DFT results

1. Ba₂N₂C₂S₂ICl [Pm]: MACE-MPA-0+D3(BJ) (machine-learned potential) formation energy -1.17 eV/atom
2. Mg₂Zn₃O₅ [Imm2], neutral magnesium on the zinc site (site 2 of 2), 30-atom supercell: PBEsol mean outward shift of the defect site's first shell of neighbours -0.009 Å, largest shift of a host atom 0.013 Å